## Hf(NMe2)4/Mo(110), adsorbed as the whole molecule, 0.89 per square nanometre
RPA@PBEsol//r2SCAN+rVV10 results
remark: not checked against measurements
E_slab+ads − E_slab − E_ads,free: -3.07 eV

## HF adsorbed on fluorinated monoclinic ZrO2(-111), with 18.0 F per nm², coverage 0.75 per nm², intact
ωB97M-V//r2SCAN+rVV10 results
remark: not checked against measurements; the surface is metastable, as it has a lower form
E_slab+ads − E_slab − E_ads,free: -0.72 eV

## Si2Cl6/C54-TiSi2(111) (Si-terminated)
rev-vdW-DF2 results
remark: this method missed its lab check
chemisorption or physisorption energy (negative if bound): -0.49 eV
ΔEf (vs. HCl(g), SiH4(g), H2(g)): -5.24 eV

## Si2H6/fluorinated α-Al2O3(0001) (15.3 bridging F nm⁻²), adsorbed as the whole molecule, 0.73 per square nanometre
ωB97M-V//r2SCAN+rVV10 results
remark: not checked against measurements
E_slab+ads − E_slab − E_ads,free: -0.25 eV

## CO adsorbed on Si(100)-(2×1), with one OH and one H on each dimer, and every OH on the same side of the row, coverage 0.85 per nm², intact
CCSD(T)-corrected RPA+rSE//r2SCAN+rVV10 results
remark: not checked against measurements; at best metastable, as a reacted form is lower in r2SCAN+rVV10
E_slab+ads − E_slab − E_ads,free: -0.19 eV

## NF3/β-Si3N4(0001) adsorption system with site densities of 6.0 per nm² for OH and 6.0 per nm² for NH, adsorbed as the whole molecule, 0.67 per square nanometre
HSE06-D3//r2SCAN+rVV10 results
remark: not checked against measurements; the surface is metastable, as it has a lower form
E_slab+ads − E_slab − E_ads,free: -0.17 eV

## H2 coadsorbed with acac on Rh(111) (acac preadsorbed at 1.3 nm⁻²), 1.57 nm² cell, acac: acetylacetonate
RPBE//rev-vdW-DF2 results
remark: the same calculation in rev-vdW-DF2 missed its lab check on clean surfaces; it may split as it lands
chemisorption or physisorption energy (negative if bound): -0.17 eV

## TaCl5/a-InGaZnO4 with 6.9 surface OH groups per nm², adsorbed as the whole molecule, 0.86 per square nanometre
r2SCAN+rVV10 results
remark: not checked against measurements; one small patch, and a learned potential made the glass; the surface is metastable, as it has a lower form; at best metastable, as a reacted form is lower in r2SCAN+rVV10; a bond of the surface opens
E_slab+ads − E_slab − E_ads,free: -2.84 eV

## O2 on dehydrated amorphous SiO2 with strained, exposed Si and 1.4 free OH/nm², adsorbed as the whole molecule, 0.69 per square nanometre
rev-vdW-DF2//r2SCAN+rVV10 results
remark: the same calculation in r2SCAN+rVV10 missed its lab check; one small patch, and a learned potential made the glass; the surface is metastable, as it has a lower form
E_slab+ads − E_slab − E_ads,free: -0.16 eV

## atomic N adsorbed on bare TiN(100), coverage 0.86 per nm²
rev-vdW-DF2 results
remark: the same calculation in r2SCAN+rVV10 missed its lab check; a bond of the surface opens
E_slab+ads − E_slab − E_ads,free: -4.15 eV
adsorption energy referenced to half a gas-phase N2 molecule: 1.01 eV

## HNMe2 adsorbed on hydroxylated monoclinic HfO2(001), with 7.6 bridging OH per nm², adsorbed as the whole molecule, 0.95 per square nanometre
rev-vdW-DF2//r2SCAN+rVV10 results
remark: not checked against measurements
E_slab+ads − E_slab − E_ads,free: -1.00 eV

## SiI2 adsorbed on Si-terminated tetragonal MoSi2(112)
optB88-vdW//rev-vdW-DF2 results
remark: the same calculation in rev-vdW-DF2 missed its lab check; a pose with a barely broken bond is lower; some starts fell apart, so it may be short-lived
chemisorption or physisorption energy (negative if bound): -2.37 eV
ΔEf (vs. HI(g), SiH4(g), H2(g)): -2.49 eV

## SiH(NMe2)3 adsorbed on Ru(0001), with a quarter layer of O in hcp hollows (2×2), coverage 0.99 per nm², intact
vdW-DF2 results
remark: not checked against measurements; at best metastable, as a reacted form is lower in r2SCAN+rVV10
E_slab+ads − E_slab − E_ads,free: -0.98 eV

## atomic F adsorbed on Si-terminated IrSi(011) (axes b < a < c) precovered with 5.7 F per nm², surface cell area 1.57 nm²
RPBE//rev-vdW-DF2 results
remark: the same calculation in rev-vdW-DF2 missed its lab check on clean surfaces; the surface itself rearranges; an adsorbed state may be short-lived
chemisorption or physisorption energy (negative if bound): -3.82 eV
adsorption energy difference from the bare surface (positive if weaker): 1.28 eV

## Al(CH3)3 adsorbed on the Cl-precovered Al-terminated θ-CuAl2(001) surface (5.5 Cl atoms/nm²), surface cell area 1.46 nm²
optB88-vdW//rev-vdW-DF2 results
remark: the same calculation in rev-vdW-DF2 missed its lab check on clean surfaces; the surface itself rearranges; the layer rearranges into a higher form than its reference, and a lower one may exist
chemisorption or physisorption energy (negative if bound): -0.96 eV

## Al(acac)(CH3)2* on Al/Rh-terminated RhAl(110), acac: acetylacetonate
optB88-vdW//rev-vdW-DF2 results
remark: the same calculation in rev-vdW-DF2 missed its lab check
chemisorption or physisorption energy (negative if bound): -1.54 eV
energy of formation from Al(s), CH4(g), H2O(g) and H2(g): 2.77 eV

## H2O adsorbed at the (011) face of PtSi with Si termination (axis convention b < a < c)
RPBE//rev-vdW-DF2 results
remark: the same calculation in rev-vdW-DF2 missed its lab check
chemisorption or physisorption energy (negative if bound): -0.16 eV

## acetylacetone (Hacac) adsorbed on the Ir(211) surface, Hacac: acetylacetone (enol)
RPBE//rev-vdW-DF2 results
remark: the same calculation in rev-vdW-DF2 missed its lab check
chemisorption or physisorption energy (negative if bound): -0.80 eV
ΔEf (vs. CH4(g), H2O(g), H2(g)): 5.32 eV

## ZnMe2 adsorbed on bare β-Ga2O3(010), adsorbed as the whole molecule, 0.73 per square nanometre
rev-vdW-DF2//r2SCAN+rVV10 results
remark: not checked against measurements; the surface is metastable, as it has a lower form; at best metastable, as a reacted form is lower in r2SCAN+rVV10
E_slab+ads − E_slab − E_ads,free: -1.56 eV

## RuCl2(CO)3 adsorbed on Al-terminated RuAl(100)
RPBE//rev-vdW-DF2 results
remark: the same calculation in rev-vdW-DF2 missed its lab check; some starts fell apart, so it may be short-lived
chemisorption or physisorption energy (negative if bound): -3.24 eV
formation energy relative to Ru(s), CH4(g), H2O(g), HCl(g) and H2(g): 2.86 eV

## OH on unpassivated, bare Cu(100), adsorbed as the whole molecule, 0.99 per square nanometre
RPBE results
remark: the same calculation in r2SCAN+rVV10 missed its lab check
E_slab+ads − E_slab − E_ads,free: -2.75 eV

## HfCp(NMe2)3 adsorbed on bare AlN(10-10), adsorbed as the whole molecule, 0.59 per square nanometre
HSE06-D3//r2SCAN+rVV10 results
remark: not checked against measurements; partly dissociated, with a bond stretched by over 18%; at best metastable, as a reacted form is lower in r2SCAN+rVV10
E_slab+ads − E_slab − E_ads,free: -4.82 eV

## Al(N(CH3)2)F2 bound to the Al termination of γ-TiAl(110)
r2SCAN+rVV10//rev-vdW-DF2 results
remark: the same calculation in rev-vdW-DF2 missed its lab check; the slab's lower magnetic state isn't used
chemisorption or physisorption energy (negative if bound): -2.81 eV
formation energy relative to Al(s), CH4(g), NH3(g), HF(g) and H2(g): -3.60 eV

## SiCl3CH3(ads) on Mo3Si(110) with Si termination
r2SCAN+rVV10//rev-vdW-DF2 results
remark: the same calculation in rev-vdW-DF2 missed its lab check
chemisorption or physisorption energy (negative if bound): -0.52 eV
reaction energy of formation from gaseous CH4, SiH4, HCl and H2: -3.01 eV

## AlCl3 adsorbed on fluorinated bixbyite In2O3(111), with 3.4 bridging F per nm², coverage 0.56 per nm², intact
RPA+rSE@PBEsol//r2SCAN+rVV10 results
remark: not checked against measurements; counts from the monomer, though the vapour can be largely dimers; a bond of the surface opens
E_slab+ads − E_slab − E_ads,free: -2.61 eV

## NiI2 adsorbed on the Ni(111) surface
optB88-vdW//rev-vdW-DF2 results
remark: the same calculation in rev-vdW-DF2 missed its lab check
chemisorption or physisorption energy (negative if bound): -4.03 eV
E_form (ref. Ni(s), HI(g), H2(g)): -3.30 eV

## CH4 on the Ge(100)-(2×1):H surface, one H on every dimer atom, adsorbed as the whole molecule, 0.78 per square nanometre
HSE06-D3//r2SCAN+rVV10 results
remark: not checked against measurements
E_slab+ads − E_slab − E_ads,free: -0.18 eV

## CO adsorbed on Si-terminated NbSi2(10-12)
optB88-vdW//rev-vdW-DF2 results
remark: the same calculation in rev-vdW-DF2 missed its lab check
chemisorption or physisorption energy (negative if bound): -1.37 eV
ΔEf (vs. CH4(g), H2O(g), H2(g)): 1.26 eV

## HF adsorbed on GaN(0001), with three F for every four top Ga atoms, coverage 0.95 per nm², intact
RPBE-D3//r2SCAN+rVV10 results
remark: not checked against measurements; partly dissociated, with a bond stretched by over 18%; the slab has an unscreened polarization field; a bond of the surface opens
E_slab+ads − E_slab − E_ads,free: -0.86 eV